When NbCl5 on NH-terminated TiN(111), with 1 ML NH in the next-layer N sites (adsorbed as the whole molecule, 1.08 per square nanometre) is calculated with r²SCAN+rVV10 (remark: an idealized termination), the deformation energy of the surface is 0.09 eV, the deformation energy of the adsorbate is 0.30 eV, the interaction energy of the deformed adsorbate and surface is -2.11 eV, the nonlocal dispersion term of the adsorption energy is -0.48 eV, the zero-point energy change on adsorption is 0.00 eV and the highest harmonic wavenumber of the adsorbate is 447 cm-1.
We ran r²SCAN+rVV10 on SiH2Cl2 adsorbed on fluorinated hexagonal La2O3(0001), with 15.0 F per nm² (coverage 0.83 per nm², intact) (remark: one of several forms of this termination; the surface is metastable, as it has a lower form) and found that its deformation energy of the surface is 0.03 eV, its deformation energy of the adsorbate is 0.02 eV, its interaction energy of the deformed adsorbate and surface is -0.65 eV, its nonlocal dispersion term of the adsorption energy is -0.30 eV, its zero-point energy change on adsorption is 0.03 eV and its highest harmonic wavenumber of the adsorbate is 2316 cm-1.
When aniline adsorbed on GaN(10-10), with one OH on each top Ga and one H on each top N (adsorbed as the whole molecule, 1.01 per square nanometre) is calculated with r²SCAN+rVV10, the deformation energy of the surface is 0.19 eV, the deformation energy of the adsorbate is 0.03 eV, the interaction energy of the deformed adsorbate and surface is -0.98 eV and the nonlocal dispersion term of the adsorption energy is -0.31 eV.
We ran r²SCAN+rVV10 on (CH3)3SiN(CH3)2 adsorbed on clean NiO(100) (adsorbed as the whole molecule, 0.73 per square nanometre) (remark: no Hubbard U) and found that its deformation energy of the surface is 0.18 eV, its deformation energy of the adsorbate is 0.29 eV, its interaction energy of the deformed adsorbate and surface is -1.92 eV and its nonlocal dispersion term of the adsorption energy is -0.66 eV.
We ran r²SCAN+rVV10 on HfCp(NMe2)3 adsorbed on amorphous HfO2 with 6.7 F per nm² (coverage 0.84 per nm², intact) (remark: one small patch, and a learned potential made the glass; the surface is metastable, as it has a lower form) and found that its deformation energy of the surface is 0.58 eV, its deformation energy of the adsorbate is 1.68 eV, its interaction energy of the deformed adsorbate and surface is -4.62 eV and its nonlocal dispersion term of the adsorption energy is -1.13 eV.
When CH4 on fluorinated α-Al2O3(0001), terminal F density 5.1 nm⁻², bridging F density 5.1 nm⁻² (adsorbed as the whole molecule, 0.73 per square nanometre) is calculated with r²SCAN+rVV10, the deformation energy of the surface is 0.02 eV, the deformation energy of the adsorbate is 0.00 eV, the interaction energy of the deformed adsorbate and surface is -0.17 eV, the nonlocal dispersion term of the adsorption energy is -0.12 eV, the zero-point energy change on adsorption is 0.04 eV and the highest harmonic wavenumber of the adsorbate is 3167 cm-1.
When H2 adsorbed on fluorinated bixbyite In2O3(111), with 3.4 bridging F per nm² (coverage 0.56 per nm², intact) is calculated with r²SCAN+rVV10, the deformation energy of the surface is 0.00 eV, the deformation energy of the adsorbate is 0.00 eV, the interaction energy of the deformed adsorbate and surface is -0.15 eV, the nonlocal dispersion term of the adsorption energy is -0.05 eV, the zero-point energy change on adsorption is 0.08 eV and the highest harmonic wavenumber of the adsorbate is 4273 cm-1.
We ran r²SCAN+rVV10 on CF2 on an initially clean (100) surface of TaC (adsorbed as the whole molecule, 0.78 per square nanometre) (remark: at best metastable, as a reacted form is lower in r2SCAN+rVV10) and found that its deformation energy of the surface is 0.39 eV, its deformation energy of the adsorbate is 0.03 eV, its interaction energy of the deformed adsorbate and surface is -2.42 eV, its nonlocal dispersion term of the adsorption energy is -0.17 eV, its zero-point energy change on adsorption is 0.06 eV and its highest harmonic wavenumber of the adsorbate is 1150 cm-1.